At the an optimally tuned hybrid (PBE-based) level, KNa5O3 (P3m1) shows a computed optimally tuned hybrid-functional separation between the lowest direct gap and the fundamental gap of 0.03 eV, an optimally tuned α_SR of 28.7 % and a Wannier spread Ω of the orbital used for tuning of 1.20 Å².
According to DFT-r2SCAN, monoclinic KBiP2S6 (P21) has a net magnetic moment μ of 0.0 Bohr magnetons per atom.
At the DFT-r2SCAN level, rhombohedral CsCd3ScS5 (cesium cadmium scandium sulfide) (R3m) shows a formation energy with respect to competing phases of 40 meV atom⁻¹.
According to r2SCAN+rVV10, Tl2MgSnS4 (I-42m) has a net magnetic moment μ of 0.0 Bohr magnetons per atom.